Computed values

Compound & Space group & System & Theory & Remark & Result \\
\hline
HfZrNbN₃ & I4mm & neutral Nb monovacancy (VNb), 30-atom simulation cell & DFT (PBE) & doubtful & density of states within about 0.4 eV of the Fermi level 0.256 states/eV per atom \\
CsRbSb₂O₆ & Fm3̄m & Tl substitutional on Rb (TlRb), 1 in every 4 substituted & DFT-LDA & doubtful & density of states within about 0.4 eV of the Fermi level 0.164 states/eV per atom \\
In₄Sb₃N & P4̄3m & - & MS2 & doubtful & density of states within about 0.4 eV of the Fermi level 0.350 states/eV per atom \\
Ta₅NbN₆ & P6̄ & - & DFT (PBEsol) & - & density of states within about 0.4 eV of the Fermi level 0.109 states/eV per atom \\
In₂Ga₄AsSb₅ & Pm & - & DFT-LDA & - & density of states within about 0.4 eV of the Fermi level 0.080 states/eV per atom \\
Mo₃Si₅C₈ & P3m1 & N substitutional on C (NC) (site 4 of 8), 4.17% N doping & r2SCAN meta-GGA & - & density of states within about 0.4 eV of the Fermi level 0.377 states/eV per atom \\
VWCrN₃ & P3m1 & - & optB88-vdW & - & density of states within about 0.4 eV of the Fermi level 0.694 states/eV per atom \\
TaMoN & P4/nmm & C substitutional on N (CN), 1 in every 8 substituted & r2SCAN meta-GGA & - & density of states within about 0.4 eV of the Fermi level 0.247 states/eV per atom \\
ordered Ta₀.₆Nb₀.₄C & C2/m & - & DFT (PBEsol) & - & density of states within about 0.4 eV of the Fermi level 0.333 states/eV per atom \\
Ti3AgS3 & P63/mmc & - & DFT-LDA & - & density of states within about 0.4 eV of the Fermi level 0.884 states/eV per atom \\
ordered W₀.₅Mo₀.₅Si₂ & Cmmm & neutral Mo monovacancy (VMo), 36-atom simulation cell & r2SCAN meta-GGA & - & density of states within about 0.4 eV of the Fermi level 0.123 states/eV per atom \\
HfWO5 & Pm & - & PW91 & doubtful: the average over energy may be far from the value at the Fermi level itself, and can even change the other way & density of states within about 0.4 eV of the Fermi level 0.045 states/eV per atom \\
Li₁₁Mg & P6̄m2 & neutral Mg monovacancy (VMg), 48-atom simulation cell & DFT (PBE) & - & density of states within about 0.4 eV of the Fermi level 0.445 states/eV per atom \\
W₂Ti₂C₃Si & P3̄m1 & - & MS2 & - & density of states within about 0.4 eV of the Fermi level 0.391 states/eV per atom \\
SbVSe4 & - & sheet & DFT (PBEsol) & - & density of states within about 0.4 eV of the Fermi level 0.529 states/eV per atom; spin polarisation near the Fermi level 19.72 %; largest spin moment on one atom 0.321 μB \\
TiNbRu₂ & Fm3̄m & neutral Ti-on-Nb antisite defect (TiNb), 32-atom simulation cell & DFT (PBEsol) & - & density of states within about 0.4 eV of the Fermi level 0.738 states/eV per atom \\